Calculated properties

crystal & system & theory & remark & electric quadrupole coupling constant C_Q of the O-17 nucleus [MHz] \\
\hline
a-InGaZnO4 (cooling rate 270 K/ps) & O atom (bonded to 1 In, 1 Ga and 1 Zn at 1.91 to 2.08 Å), quenched, defect-free, sample ID 5 & LAK on r²SCAN geometries & such values missed their lab check; a learned potential made the glass & -3.33 \\